First-principles data

We ran r²SCAN on the (131) surface of BaPd3Ag2 (space group Cmmm) and found that its electron work function is 3.65 eV.
We ran r²SCAN on the (111) surface plane of AgCu$_2$La$_2$ (space group Cmmm) and found that its electron work function is 3.01 eV.